Computed values

Crystal, System, Theory, Remark, Result
"EtOH adsorbed on Cu(100), with half a layer of Cl in fourfold hollows (c(2×2))", "coverage 0.99 per nm², intact", r²SCAN+rVV10, -, "total Bader charge summed over the adsorbate atoms, net of nuclear charge 0.00 e; adsorbate-induced work function change -0.28 eV"
AlI3 adsorbate on the Al/Ni-terminated NiAl(110) surface carrying 3.0 C2H5C5H4 per nm², 1.64 nm² cell, rev-vdW-DF2, an adsorbed state may be short-lived; it may split as it lands, q_Bader(ads) -0.03 e; change in work function due to adsorption 1.31 eV; top harmonic vibrational frequency of the adsorbed species 362 cm-1
H adatom on Ir(111) precovered with 2.9 PF3 per nm², 1.03 nm² cell, rev-vdW-DF2, -, q_Bader(ads) -0.06 e; change in work function due to adsorption -0.01 eV; top harmonic vibrational frequency of the adsorbed species 2119 cm-1
"H2O2/GaN(10-10), clean surface", "coverage 1.01 per nm², intact", r²SCAN+rVV10, "at best metastable, as a reacted form is lower in r2SCAN+rVV10", "total Bader charge summed over the adsorbate atoms, net of nuclear charge -0.04 e; adsorption-induced vacuum level shift -0.21 eV"
"ZrCl4 adsorbed on AlN(10-10), with one NH2 on each top Al and one H on each top N", "coverage 1.08 per nm², intact", r²SCAN+rVV10, -, "total Bader charge summed over the adsorbate atoms, net of nuclear charge -0.17 e; adsorption-induced vacuum level shift 2.15 eV"
atomic I adsorbed on Si-terminated CoSi2(111) precovered with 3.4 (EtCp) per nm², 1.49 nm² cell, rev-vdW-DF2, the layer has a lower arrangement that the search missed, q_Bader(ads) -0.31 e; change in work function due to adsorption 0.16 eV; top harmonic vibrational frequency of the adsorbed species 102 cm-1
AlH(CH3)2 adsorbed on Al-terminated RuAl(100) precovered with 1.9 dmbd per nm², "1.61 nm² cell, dmbd: 2,3-dimethylbutadiene", rev-vdW-DF2, -, q_Bader(ads) -0.31 e; change in work function due to adsorption 0.07 eV; top harmonic vibrational frequency of the adsorbed species 2986 cm-1
Si3H8 adsorbed on Si-terminated MnP-type RhSi(011) (axes b < a < c) precovered with 12.6 Si per nm², 1.58 nm² cell, rev-vdW-DF2, the search may have missed a lower arrangement of the layer, q_Bader(ads) -0.06 e; change in work function due to adsorption -0.02 eV; top harmonic vibrational frequency of the adsorbed species 2152 cm-1
"acetylacetone (enol) adsorbed on fluorinated anatase TiO2(001), with 4.7 terminal F per nm²", "coverage 0.78 per nm², intact", r²SCAN+rVV10, the real surface's reconstruction is left out, "total Bader charge summed over the adsorbate atoms, net of nuclear charge 0.18 e; adsorption-induced vacuum level shift -1.58 eV"
HCOOH on the bare palladium (111) surface, "coverage 0.95 per nm², intact", r²SCAN+rVV10, -, "total Bader charge summed over the adsorbate atoms, net of nuclear charge -0.01 e; adsorbate-induced work function change -0.59 eV"
CH3C(CH2)CH3* on Mo3Si(110) (Si-terminated) with 14.8 N per nm² pre-adsorbed, 1.35 nm² cell, rev-vdW-DF2, the surface itself rearranges; the layer rearranges into a lower form than its reference; the layer has a lower arrangement that the search missed; may include a further rebuilding of the surface, q_Bader(ads) 0.07 e; change in work function due to adsorption -0.78 eV; top harmonic vibrational frequency of the adsorbed species 3092 cm-1
N adatom on hydroxylated monoclinic ZrO2(001) with 7.5 bridging OH per nm², coverage 0.93 per nm², r²SCAN+rVV10, a bond of the surface opens, "total Bader charge summed over the adsorbate atoms, net of nuclear charge -0.57 e; adsorption-induced vacuum level shift 0.11 eV; absolute net spin population of the adsorbate from Hirshfeld analysis 0.47 μB"